We ran r2SCAN+rVV10 on a neutral aluminum vacancy in trigonal Al2ZrSr3O9 (P-3m1) (pure-element reservoirs, 45-atom supercell) and found that its formation enthalpy is 14.85 eV.
We ran N12 on neutral interstitial oxygen in monoclinic Ga7P3AsSb3 (Cm) (pure-element reservoirs, 42-atom supercell) (remark: doubtful: it includes the strain energy of another functional's geometry) and found that its formation enthalpy is -2.18 eV.
When a neutral zinc antisite on the sulfur site (next to 1 Cd, 2 Hg and 1 Zn) in orthorhombic ZnHgCdS3 (Pmm2) (pure-element reservoirs, 24-atom supercell) is calculated with GGA-PBEsol, the formation enthalpy is 3.28 eV.
When a neutral Te-on-Sb antisite in Y8SnSb3Te4 (R-3m) (32-atom cell, from the pure elements) is calculated with HSE06 hybrid DFT (remark: doubtful: it includes the strain energy of another functional's geometry), the formation enthalpy is -0.12 eV.
We ran GGA-PBEsol on a neutral W-on-Co antisite in WMoRu5Co (Amm2) (32-atom cell, from the pure elements) and found that its formation enthalpy is 0.88 eV.
We ran PET-OMat-S (machine-learned potential) on a neutral Ni vacancy in TiFeNiAl (F-43m) (32-atom cell, from the pure elements) and found that its formation enthalpy is 1.57 eV.
When a neutral Ba vacancy (4-fold site) in Ba3CuIn (C2/m) (30-atom cell, from the pure elements) is calculated with GGA-PBEsol (remark: doubtful: a reported test of magnetic order or of stability may not show what is said of it), the formation enthalpy is 1.19 eV.
We ran GGA-PBEsol on a neutral strontium vacancy in tetragonal strontium orthogermanate (Sr2GeO4) (I4/mmm) (pure-element reservoirs, 35-atom supercell) and found that its formation enthalpy is 8.57 eV.
We ran r2SCAN meta-GGA on a neutral Cd vacancy in CdHg3Se2Te2 (R3m) (32-atom cell, from the pure elements) and found that its formation enthalpy is 2.69 eV.
When neutral interstitial oxygen in monoclinic ZnLaF5 (C2/c) (pure-element reservoirs, 28-atom supercell) is calculated with r2SCAN meta-GGA, the formation enthalpy is 2.40 eV.
When a neutral In-on-Au antisite (next to 5 In and 3 Sb) in Au4In4Bi3Sb (Cm) (36-atom cell, from the pure elements) is calculated with r2SCAN meta-GGA (remark: doubtful: it includes the strain energy of another functional's geometry), the formation enthalpy is 0.92 eV.
When a neutral platinum antisite on the iron site in orthorhombic Ni3Pt3Fe2 (Pmmm) (pure-element reservoirs, 32-atom supercell) is calculated with SOGGA (remark: doubtful: it includes the strain energy of another functional's geometry), the formation enthalpy is 0.27 eV.
When a neutral calcium interstitial in cubic Ag16Ca6N (Im-3m) (pure-element reservoirs, 46-atom supercell) is calculated with GGA-PBEsol, the formation enthalpy is 2.36 eV.
When a neutral oxygen vacancy (6-fold site) in orthorhombic dicalcium manganate (Ca2MnO4) (Cmce) (pure-element reservoirs, 28-atom supercell) is calculated with GGA-PBEsol (remark: not the ground state), the formation enthalpy is 4.28 eV.
We ran GGA-PBEsol on a neutral silver antisite on the tellurium site (next to 4 Ni) in tetragonal Ni5AgTe8 (I-4m2) (pure-element reservoirs, 28-atom supercell) and found that its formation enthalpy is 1.68 eV.
When a neutral carbon interstitial in tetragonal TiHfC2 (P4/nmm) (pure-element reservoirs, 32-atom supercell) is calculated with OFR2 (remark: doubtful: it includes the strain energy of another functional's geometry), the formation enthalpy is 3.02 eV.
When a neutral indium interstitial in monoclinic InMg7 (C2/m) (supercell of 32 atoms, under magnesium-rich conditions) is calculated with MACE-MPA-0 (machine-learned potential), the formation enthalpy is 1.55 eV.
We ran DFT-LDA on a neutral Al-on-Cu antisite in CuCdAlS3 (Cm) (36-atom cell, from the pure elements) (remark: doubtful: it includes the strain energy of another functional's geometry) and found that its formation enthalpy is 1.66 eV.
We ran GGA-PBEsol on a neutral silicon interstitial in SrSi2-type barium disilicide (supercell of 24 atoms, under silicon-rich conditions) and found that its formation enthalpy is 2.37 eV.
We ran MACE-MPA-0 (machine-learned potential) on a neutral potassium vacancy (next to 1 Sb) in tetragonal K2Ca2SbBi (P4mm) (pure-element reservoirs, 24-atom supercell) and found that its formation enthalpy is 1.20 eV.
We ran r2SCAN meta-GGA on a neutral Nb vacancy (site 3 of 5) in Nb14VPt (P4/mmm) (32-atom cell, from the pure elements) and found that its formation enthalpy is 2.00 eV.
We ran r2SCAN meta-GGA on a neutral tellurium antisite on the antimony site in monoclinic SnAg2SbTe4 (P2/m) (pure-element reservoirs, 32-atom supercell) and found that its formation enthalpy is 0.58 eV.
When a neutral Au vacancy (site 4 of 4) in Au8In3 (C2/m) (33-atom cell, In-rich) is calculated with GGA-PBEsol, the formation enthalpy is 0.07 eV.
When a neutral gold interstitial in monoclinic Au8Pd4Ca (C2/m) (pure-element reservoirs, 26-atom supercell) is calculated with SevenNet-l3i5 (machine-learned potential), the formation enthalpy is 1.26 eV.
When neutral interstitial hydrogen in cubic TcLiF6 (Fm-3m) (pure-element reservoirs, 32-atom supercell) is calculated with r2SCAN-L (remark: doubtful: a missing or small moment may come from starting with too little spin, or none), the formation enthalpy is 2.98 eV.
When a neutral oxygen interstitial in monoclinic Ga4CdO7 (C2/c) (pure-element reservoirs, 24-atom supercell) is calculated with DFT-LDA (remark: doubtful: it includes the strain energy of another functional's geometry), the formation enthalpy is 1.26 eV.
When a neutral iron vacancy (11-fold site) in orthorhombic NiFeB (Pmma) (pure-element reservoirs, 36-atom supercell) is calculated with GGA-PBEsol, the formation enthalpy is 1.46 eV.
We ran r2SCAN+SOC on a neutral zinc vacancy in tetragonal ZnRuTi (I4mm) (pure-element reservoirs, 27-atom supercell) (remark: doubtful: it includes the strain energy of another functional's geometry) and found that its formation enthalpy is 2.31 eV.
We ran GAM on a neutral copper antisite on the tantalum site in tetragonal Zn3Cu2Ta (P4/mmm) (pure-element reservoirs, 24-atom supercell) and found that its formation enthalpy is 0.66 eV.
When a neutral Au vacancy (site 2 of 2) in Ba2Au3Cu (Fmmm) (36-atom cell, from the pure elements) is calculated with BEEF-vdW (remark: doubtful: it includes the strain energy of another functional's geometry), the formation enthalpy is 1.14 eV.
We ran HSE06 hybrid DFT on a neutral Pd-on-Sc antisite in LaScPd2 (P4/mmm) (32-atom cell, from the pure elements) (remark: doubtful: it includes the strain energy of another functional's geometry) and found that its formation enthalpy is 0.69 eV.
We ran r2SCAN+SOC on a neutral Sc vacancy in Sc3PtZn3Si2 (P31m) (27-atom cell, from the pure elements) and found that its formation enthalpy is 3.84 eV.